Simulation summary

Calculations on cubic ZnTe with the study of doping limits (r2SCAN+rVV10, against HSE06's band edges) yield a Fermi-level limit for hole doping, measured upward from the top of the valence band of -0.62 eV and an n-type pinning energy below the CBM of 0.517 eV.

Calculations on YBiFe6(BO3)8 in P2, no. 3 with r2SCAN+U yield a formation energy from the elements of -2.3 eV atom⁻¹.